Computed values

RPA, on RPBE's structures predicts that tetragonal Nb₄Pt₃Ru (101) [No. 139] (sites: 2) has a ΔE_ads of CO at the RPA level of -1.89 eV.

RPA, on RPBE's structures predicts that the (011) surface of MnP-type PtGe [Pnma] (sites: 2) has a ΔE_ads of CO at the RPA level of -0.35 eV.

RPA, on RPBE's structures gives tetragonal Bi₂HfPd₅ (001) [No. 139] (sites: 2) a ΔE_ads of CO at the RPA level of -0.05 eV.

the study of adsorption in the RPA (on RPBE's orbitals and r2SCAN's structures) predicts that the (11-20) surface of Ti2ReNi2Ga [P-3m1] (sites: 2) has a ΔE_ads of CO at the RPA level of -1.61 eV and a RPA energy of atop CO relative to its most stable non-atop site of -0.03 eV.

RPA, on RPBE's structures gives the (021) surface of HfTi5N6 [C2/m] a ΔE_ads of CO at the RPA level of -1.97 eV.

the study of adsorption in the RPA (on RPBE's orbitals and r2SCAN's structures) gives cubic cadmium fluoride (111) (sites: 1) a ΔE_ads of CO at the RPA level of -0.15 eV.

RPA, on RPBE's structures predicts that monoclinic Al₂Rh₃Ti (100) [No. 12] (sites: 2) has a ΔE_ads of CO at the RPA level of -1.32 eV.

RPA, on RPBE's structures predicts that trigonal Au₂CTi₂ (0001) [No. 164] (sites: 2) has a ΔE_ads of CO at the RPA level of -0.25 eV.